formula & space group & theory & remark & energy of mixing ΔE$_{mix}$ (reference states: AgAl and AgIn, both in space group P$\bar{6}$m2) [meV/atom] \\
\hline
Ag2AlIn & Pmm2 & DFT-PBE & doubtful & 31.92 \\